Simulation summary

compound & symmetry & case & theory & local magnetic moment on Ga [μ_B] & trace of the relaxation volume tensor [Å3] & d_min(Ga-V) [Å] & d_min(Ga-Al) [Å] \\
\hline
V2AlC & P63/mmc & Ga on Al's site & r2SCAN & 0 & -0.4 & 2.72 & 2.89 \\